DFT results

Crystal, Space group, Case, Functional, Remark, Result, lab value
Y2CO, I41/amd, (100) surface, DFT-r2SCAN, -, surface energy 1.1 J/m², -
Ni9Sb8, #187, -, DFT-r2SCAN, -, density 8.82 g/cm³; energy above competing phases 29 meV/atom; cohesive energy 3.87 eV/atom; states at Fermi level 0.43 per eV per atom, -
Ba3Na2O4, #166, -, r2SCAN+rVV10, -, formation energy -2.3 eV per atom, -
chrysoberyl-type beryllium chromite, -, -, r2SCAN+U, -, bulk modulus 222 GPa, -
LiCr4Rh(CO)20(C2HNF2)3(CN)F2, #1, -, DFT-HSE06, -, calculated least direct gap 1.93 eV, -
VMo2B4, Immm, -, DFT-r2SCAN, the magnetic order is undecided, largest atomic moment 0.25 μB; magnetisation 0.00 T; size of the spin polarisation at Fermi level 0.00 %; lead of parallel spins over the best other order -1 meV per magnetic atom, -
Ga2Zn2O5, #160, -, DFT-r2SCAN, -, density 5.91 g/cm³; energy above competing phases 89 meV/atom; cohesive energy 4.34 eV/atom, -
Al3VZr2 (11-20), #166, -, DFT-r2SCAN, -, surface energy 2.0 J/m², -
Zr5Ge2, #15, -, DFT-HSE06, -, calculated band gap 0.0 eV, -
HgTiO3 (mercury titanate), #148, -, DFT-HSE06, -, volume 12 Å³ per atom, -
Ga5V4O16(PO4)·H2O, #1, -, HSEsol, -, formation energy -2.1 eV per atom, -
TlRb2AsO3, #198, -, DFT-r2SCAN, -, calculated band gap 2.5 eV, -
NbInO3, #221, -, DFT-r2SCAN, -, volume 13 Å³ per atom, -
PbO2 (lead dioxide), #2, -, DFT-r2SCAN, -, bulk modulus 63 GPa, "PbO2 (rutile type, P42/mnm): bulk modulus = 175 GPa"
Ag3PO4 (silver phosphate), #215, -, DFT-r2SCAN, -, magnetic moment 0.0 μB per atom, -
Be3CoTi4, #166, -, DFT-r2SCAN, -, shear modulus 73 GPa; Young's modulus 185 GPa, -
Ti7PdSi16O48, #3, -, DFT-r2SCAN, -, electronic permittivity by r2SCAN 3.52, -
CaCdTe2, Pna21, -, r2SCAN+rVV10, -, volume 30 Å³ per atom, -
Sr2Ta2O7, Cmc21, -, DD-r2SCANH with spin-orbit coupling, -, excess of the least direct gap over the band gap by DD-r2SCANH 0.00 eV, -
Ti2Cu2GeSi, I4mm, -, DFT-r2SCAN, -, shear modulus 89 GPa; Young's modulus 223 GPa, -
GaAuMg (30-32), #189, -, DFT-r2SCAN, -, work function 4.0 eV, -
AsPSe3 (010), #34, -, r2SCAN+D4, -, surface energy 0.1 J/m², -
Ca16Si3Sb2Te7, #1, -, DFT-HSE06, -, calculated band gap 1.6 eV, -
OsRuTi2 (111), #225, -, DFT-r2SCAN, -, work function 3.8 eV, -
NiLa2Si, #26, -, DFT-r2SCAN, -, formation energy -0.6 eV per atom, -
TiAl2Se4, #164, -, r2SCAN+rVV10, -, volume 24 Å³ per atom, -
CsZr2N3, I4/mmm, -, DFT-r2SCAN, -, magnetic moment 0.0 μB per atom, -
Cr3CaNa4O12, #122, -, DFT-r2SCAN, -, volume 13 Å³ per atom, -
As7P, #160, -, r2SCAN+D4, -, shear modulus 25 GPa; Young's modulus 62 GPa, -
Ca4Al6O14 (100), #42, -, DFT-r2SCAN, may be polar, surface energy 1.5 J/m², -
Al2Ag6Re (109), #139, -, DFT-PBEsol, -, work function 4.5 eV, -
Ir2Si3Se3, #148, -, "the study of doping limits (r2SCAN+rVV10, against HSE06's band edges)", -, p-type doping limit above the valence-band top -0.73 eV; n-type doping limit below the conduction-band bottom 0.76 eV; higher doping limit 0.76 eV, -